DFT results

Task: estimate the DFT-LDA result for tetragonal P42/nmc ZrO2 with Gd substituting 3.12% of the cation sites and F substituting 1.56% of the anion sites (0 GPa, Zr31GdO63F quasirandom supercell, single configuration) (remark: not checked against measurements).
Answer: tr(ε_∞)/3 5.53

Q: What does DFT (PBEsol) give for P42/nmc-phase Hf0.5Zr0.5O2 with 3.12% Al and 3.12% Sc cation substitution, compensated by vacancies on 1.56% of the O sites (0 GPa, Hf15Zr15AlScO63 quasirandom supercell, single configuration) (remark: not checked against measurements; the tetragonal cell is distorted, and is tetragonal only on average)?
A: The tr(ε_∞)/3 is 5.27.

Task: estimate the HSE06 hybrid DFT result for HfO2 with the monoclinic P21/c structure, Sm acceptors on 6.25% of the cation sublattice, O-site vacancies (1.56%) providing charge compensation (0 GPa, Hf30Sm2O63 quasirandom supercell, single configuration) (remark: not checked against measurements).
Answer: tr(ε_∞)/3 4.21

Task: estimate the r2SCAN meta-GGA result for tetragonal (P42/nmc) Hf0.5Zr0.5O2 with Sn on 6.25% of the cation sites (clamped to the polar phase's (111) plane at 0% biaxial strain, in its own lowest orientation, one quasi-random Hf15Zr15Sn2O64 cell) (remark: not checked against measurements).
Answer: tr(ε_∞)/3 4.84

Q: What does r2SCAN meta-GGA give for Sn-doped monoclinic HfO2 (P21/c) with 12.5% of cation sites substituted (0 GPa, Hf28Sn4O64 quasirandom supercell, single configuration) (remark: not checked against measurements)?
A: The tr(ε_∞)/3 is 4.53.

Task: estimate the HSE06 hybrid DFT result for polar orthorhombic (Pca21) Hf0.25Zr0.75O2 with Ce on 3.12% of the cation sites (stress-free, one quasi-random Zr24Hf7CeO64 cell) (remark: not checked against measurements).
Answer: tr(ε_∞)/3 4.66

Task: estimate the r2SCAN+rVV10 result for Hf0.5Zr0.5O2 with the monoclinic P21/c structure, Yb acceptors on 12.5% of the cation sublattice, O-site vacancies (3.12%) providing charge compensation (0 GPa, Hf14Zr14Yb4O62 quasirandom supercell, single configuration) (remark: not checked against measurements).
Answer: tr(ε_∞)/3 4.56

Task: estimate the r2SCAN meta-GGA result for tetragonal (P42/nmc) ZrO2 with Al on 6.25% of the cation sites and W on 3.12% of the cation sites (stress-free, one quasi-random Zr29Al2WO64 cell) (remark: not checked against measurements; the tetragonal cell is distorted, and is tetragonal only on average).
Answer: tr(ε_∞)/3 4.95

Task: estimate the r2SCAN+rVV10 result for polar orthorhombic (Pca21) HfO2 with Zr on 50% of the cation sites, with the dopants filling adjacent cation planes in turn, normal to the polar phase's c axis (stress-free, Hf16Zr16O64 cell) (remark: not checked against measurements).
Answer: tr(ε_∞)/3 4.90

Task: estimate the DFT (PBEsol) result for P42/nmc-phase ZrO2 with 12.5% Y and 6.25% Ti cation substitution, compensated by vacancies on 3.12% of the O sites (0 GPa, Zr26Y4Ti2O62 quasirandom supercell, single configuration) (remark: not checked against measurements; the tetragonal cell is distorted, and is tetragonal only on average; the cell is held, and may deform if free).
Answer: tr(ε_∞)/3 5.49

Task: estimate the DFT-LDA result for the polar Pca2₁ phase of HfO2 with 6.25 cat.% Al and compensating vacancies on 1.56% of O sites (0 GPa, Hf30Al2O63 quasirandom supercell, single configuration) (remark: not checked against measurements).
Answer: tr(ε_∞)/3 5.05

Q: What does HSE06 hybrid DFT give for cation-anion co-doped m-ZrO2 (P21/c), Sc on 3.12% of cation sites, F on 1.56% of anion sites (0 GPa, Zr31ScO63F quasirandom supercell, single configuration) (remark: not checked against measurements)?
A: The tr(ε_∞)/3 is 4.47.

Q: What does HSE06 hybrid DFT give for monoclinic (P21/c) Hf0.5Zr0.5O2 with La on 3.12% of the cation sites, Sc on 3.12% of the cation sites and compensating vacancies on 1.56% of the O sites (stress-free, one quasi-random Hf15Zr15LaScO63 cell) (remark: not checked against measurements)?
A: The tr(ε_∞)/3 is 4.36.

Q: What does HSE06 hybrid DFT give for the polar Pca2₁ phase of Hf0.5Zr0.5O2 with 6.25 cat.% B and compensating vacancies on 1.56% of O sites (0 GPa, Hf15Zr15B2O63 quasirandom supercell, single configuration) (remark: not checked against measurements)?
A: The tr(ε_∞)/3 is 4.39.

Task: estimate the DFT (PBEsol) result for monoclinic P21/c Hf0.5Zr0.5O2 co-doped with Sc (12.5%) and Nb (12.5%) on the cation sublattice (0 GPa, Hf12Zr12Sc4Nb4O64 quasirandom supercell, single configuration) (remark: not checked against measurements).
Answer: tr(ε_∞)/3 5.35

Q: What does r2SCAN meta-GGA give for Ca-doped, O-deficient tetragonal Hf0.5Zr0.5O2 (P42/nmc) with Ca on 3.12% of cation sites and compensating vacancies on 1.56% of O sites (0 GPa, Zr16Hf15CaO63 quasirandom supercell, single configuration) (remark: not checked against measurements)?
A: The tr(ε_∞)/3 is 4.85.

Q: What does DFT-LDA give for tetragonal Hf0.5Zr0.5O2:Y,Nb (P42/nmc, 12.5% Y and 12.5% Nb relative to all cations) (0 GPa, Hf12Zr12Y4Nb4O64 quasirandom supercell, single configuration) (remark: not checked against measurements)?
A: The tr(ε_∞)/3 is 5.43.

Task: estimate the DFT (PBEsol) result for Ga- and Ta-codoped o-HfO2 (Pca2₁), Ga at 12.5% and Ta at 12.5% of the cation sublattice (0 GPa, Hf24Ga4Ta4O64 quasirandom supercell, single configuration) (remark: not checked against measurements).
Answer: tr(ε_∞)/3 5.23

Task: estimate the DFT (PBEsol) result for Sc- and P-codoped o-HfO2 (Pca2₁), Sc at 9.38% and P at 9.38% of the cation sublattice (0 GPa, Hf26Sc3P3O64 quasirandom supercell, single configuration) (remark: not checked against measurements).
Answer: tr(ε_∞)/3 4.90

Q: What does DFT-LDA give for Ga-doped, O-deficient tetragonal ZrO2 (P42/nmc) with Ga on 12.5% of cation sites and compensating vacancies on 3.12% of O sites (epitaxial constraint: polar phase (001), biaxial strain 0%, orientation of lowest energy for this phase, 1 SQS, Zr28Ga4O62) (remark: not checked against measurements; the tetragonal cell is distorted, and is tetragonal only on average)?
A: The tr(ε_∞)/3 is 5.35.

Q: What does DFT (PBEsol) give for monoclinic ZrO2 (P21/c) (no applied stress or strain) (remark: not checked against measurements)?
A: The tr(ε_∞)/3 is 5.31.

Task: estimate the r2SCAN+rVV10 result for tetragonal HfO2:Si,Sn (P42/nmc, 3.12% Si and 3.12% Sn relative to all cations) (0 GPa, Hf30SiSnO64 quasirandom supercell, single configuration) (remark: not checked against measurements; the tetragonal cell is distorted, and is tetragonal only on average).
Answer: tr(ε_∞)/3 4.67

Task: estimate the r2SCAN meta-GGA result for monoclinic (P21/c) HfO2 with Gd on 12.5% of the cation sites and Ta on 12.5% of the cation sites (stress-free, one quasi-random Hf24Gd4Ta4O64 cell) (remark: not checked against measurements).
Answer: tr(ε_∞)/3 4.64

Task: estimate the r2SCAN+rVV10 result for monoclinic (P21/c) ZrO2 with Pb on 3.12% of the cation sites and compensating vacancies on 1.56% of the O sites (stress-free, one quasi-random Zr31PbO63 cell) (remark: not checked against measurements).
Answer: tr(ε_∞)/3 4.97

Q: What does r2SCAN+rVV10 give for Y-doped, O-deficient tetragonal Hf0.5Zr0.5O2 (P42/nmc) with Y on 6.25% of cation sites and compensating vacancies on 1.56% of O sites (epitaxial constraint: polar phase (001), biaxial strain +2%, orientation of lowest energy for this phase, 1 SQS, Hf15Zr15Y2O63) (remark: not checked against measurements; the tetragonal cell is distorted, and is tetragonal only on average)?
A: The tr(ε_∞)/3 is 4.59.

Task: estimate the r2SCAN+rVV10 result for tetragonal Hf0.5Zr0.5O2:Gd,Nb (P42/nmc, 12.5% Gd and 12.5% Nb relative to all cations) (0 GPa, Hf12Zr12Gd4Nb4O64 quasirandom supercell, single configuration) (remark: not checked against measurements).
Answer: tr(ε_∞)/3 4.98

Q: What does DFT (PBEsol) give for tetragonal P42/nmc ZrO2 with Ge substituting 6.25% of the cations (epitaxial constraint: polar phase (111), biaxial strain 0%, orientation of lowest energy for this phase, 1 SQS, Zr30Ge2O64) (remark: not checked against measurements)?
A: The tr(ε_∞)/3 is 5.51.

Task: estimate the r2SCAN+rVV10 result for In- and Nb-codoped o-ZrO2 (Pca2₁), In at 6.25% and Nb at 6.25% of the cation sublattice (0 GPa, Zr28In2Nb2O64 quasirandom supercell, single configuration) (remark: not checked against measurements).
Answer: tr(ε_∞)/3 5.12

Task: estimate the r2SCAN+rVV10 result for orthorhombic Pca2_1 Hf0.5Zr0.5O2 with Al and Ge on 6.25% and 3.12% of the cation sites and compensating V_O on 1.56% of the O sites (0 GPa, Zr15Hf14Al2GeO63 quasirandom supercell, single configuration) (remark: not checked against measurements).
Answer: tr(ε_∞)/3 4.77

Task: estimate the DFT-LDA result for Al-doped ferroelectric orthorhombic HfO2 (Pca2_1) with 12.5% of the cations substituted, the dopants clustered on neighboring sites and charge-compensating vacancies on 3.12% of the O sites (σ = 0, Hf28Al4O62 supercell) (remark: not checked against measurements).
Answer: tr(ε_∞)/3 4.91

Q: What does DFT (PBEsol) give for tetragonal (P42/nmc) ZrO2 with S on 6.25% of the anion sites (stress-free, Zr32O60S4 cell) (remark: not checked against measurements; the tetragonal cell is distorted, and is tetragonal only on average)?
A: The tr(ε_∞)/3 is 5.89.

Task: estimate the r2SCAN meta-GGA result for La- and F-doped o-ZrO2 (Pca2₁), La on 12.5% of cation sites and F on 6.25% of anion sites (0 GPa, Zr28La4O60F4 quasirandom supercell, single configuration) (remark: not checked against measurements).
Answer: tr(ε_∞)/3 4.80